Calculated properties

| Crystal | System | Method | Remark | Result |
|---|---|---|---|---|
| bare aluminum (111) substrate | band of the antisymmetric Al-F stretch of F bonded to two Al (one mode per cell) at the reacting site after the step MoF6 → MoF5* + F*, slab model with a cell area of 1.1 nm² | PBEsol | such values missed their lab check in r2SCAN+rVV10; the product may have lower forms | harmonic frequency ω 363 cm⁻¹ |
| cubic zinc-blende AlN with 6.25% of the cations substituted by Mg and 2.08% by W | fully relaxed, single Al44Mg3WN48 SQS | PBEsol | not checked against measurements | unit-cell dimension a 4.405 Å |
| clean GaAs(001) with the c(4×4)β reconstruction | reaction AsH2C(CH3)3(g) → AsHC(CH3)3* + H* (dissociative adsorption) at the two atoms of one dimer (bare As and bare As), at the center dimer of a dimer block, 1.28 nm² supercell | rev-vdW-DF2//r2SCAN+rVV10 | not checked against measurements; other bonds change too | energy of the product relative to the separated reactants 0.46 eV |
| amorphous As2Se3 | reaction As-Se + NH3 → As-NH2 + H-Se of one molecule with one As-Se bond, at one 2.5 Å bond picked as typical, with the attacked As bonded to 3 Se, and the leaving Se to 2 As at an angle of 88° to the bond | r2SCAN on r2SCAN+rVV10 geometries | barely checked against measurements; a learned potential made the glass; probably about 0.2 eV too low, to judge by coupled cluster on molecules; the attacked bond doesn't fully break | ΔE‡ (relative to the separated gas molecule and glass) 1.52 eV; transition-state energy above the molecule's lowest state beside the bond 1.25 eV |